Computed values

1. gallium(III) nitride (GaN), Fe<sub>Ga</sub>–O<sub>N</sub> center, charge 0, spin 2, about Cs symmetry, nucleus: Ga with 4 N at 1.92 to 1.96 Å, 3.09 Å from the atom with the most spin, mean of 2 alike: DFT-HSE06 (remark: the isotropic part lacks core polarization) isotropic ⁶⁹Ga hyperfine coupling a 8.09 MHz, axial ⁶⁹Ga hyperfine coupling b (A∥ = a + 2b) 0.71 MHz
2. monoclinic gallium(III) oxide, Ti<sub>Ga</sub>–Zn<sub>Ga</sub> center, charge +1, spin 1/2, on the Ga site with 4 O at a mean 1.84 Å and the Ga site with 6 O at a mean 2.00 Å, about C1 symmetry, nucleus: Ga with 6 O at 1.93 to 2.07 Å, 2.04 Å from the atom with the most spin: r2SCAN on HSE06 geometries (remark: the isotropic part lacks core polarization; in a test radical the isotropic part was over 25% off the all-electron value) isotropic ⁶⁹Ga hyperfine coupling a -48.5 MHz, axial ⁶⁹Ga hyperfine coupling b (A∥ = a + 2b) -0.39 MHz
3. gallium(III) arsenide (GaAs), point defect Ir<sub>Ga</sub>, charge 0, spin 1, about Cs symmetry, nucleus: Ga with 4 As at 2.45 Å, 4.05 Å from the atom with the most spin, mean of 2 alike: r2SCAN on HSE06 geometries (remark: the ground state is unsure; the isotropic part lacks core polarization; in a test radical the isotropic part was over 25% off the all-electron value) isotropic ⁶⁹Ga hyperfine coupling a 52.5 MHz, axial ⁶⁹Ga hyperfine coupling b (A∥ = a + 2b) 3.62 MHz